DFT results

With DFT (r2SCAN), we obtain for KNaWO2F4 in P4/nmm a band gap pressure coefficient of -7.9 meV/GPa, a theoretical band gap volume deformation potential of 0.26 eV, a theoretical volume deformation potential of the minimum direct band gap of 0.26 eV and a B of 32.4 GPa.
Calculations on Rh2IrGa3 in P4/mmm with DFT (r2SCAN) yield an average volume of rhodium atoms by Bader partitioning of 16.2 Å3, an average volume of iridium atoms by Bader partitioning of 18.1 Å3 and an average volume of gallium atoms by Bader partitioning of 10.5 Å3.
Calculations on NaGd$_{3}$Ti$_{2}$Sb$_{2}$O$_{14}$ in C2/m, No. 12 with DFT (r2SCAN) yield a magnitude of C$_{Q}$(Sb) of 94.8 MHz and a maximum antimony nuclear quadrupole resonance (NQR) frequency of 25.9 MHz.
With r²SCAN+rVV10, we obtain for NaRe$_{2}$O$_{2}$Cl$_{6}$ in Immm, No. 71 a mean atomic volume of 19.7 Å³/atom.
Calculations on Ca$_{4}$PtBi in C2/c, No. 15 with DFT (r2SCAN) yield a partial DOS of Ca 3d states at E$_{F}$ per eV and Ca atom of 0.46, a partial DOS of Pt 5d states at E$_{F}$ per eV and Pt atom of 0.12, a partial DOS of Bi 6s states at E$_{F}$ per eV and Bi atom of 0.015 and a partial DOS of Bi 6p states at E$_{F}$ per eV and Bi atom of 0.24.
With DFT (r2SCAN), we obtain for Y$_{3}$RuPt$_{2}$ in Cmmm, No. 65 a partial DOS of Y 4d states at E$_{F}$ per eV and Y atom of 0.36, a partial DOS of Ru 4d states at E$_{F}$ per eV and Ru atom of 0.71 and a partial DOS of Pt 5d states at E$_{F}$ per eV and Pt atom of 0.23.
With DFT (r2SCAN), we obtain for Sc$_{4}$HfRu$_{5}$ in P4/mmm, No. 123 a mean atomic volume of 16.4 Å³/atom.
Calculations on Ba$_{2}$MgIn$_{2}$Sb$_{4}$ in C2/m, No. 12 with hybrid DFT (HSE06) yield a theoretical band-gap energy of 0.00 eV.